{"compound": "CHC(O)CCO* on Ir(211)", "method": "rev-vdW-DF2", "shortest C–Ir bond length between adsorbate and surface [Å]": 2.05, "intramolecular C–H bond length of the adsorbed species [Å]": 1.10, "longest intra-adsorbate C-C bond length [Å]": 1.52, "max. C-O bond length (adsorbate) [Å]": 1.22}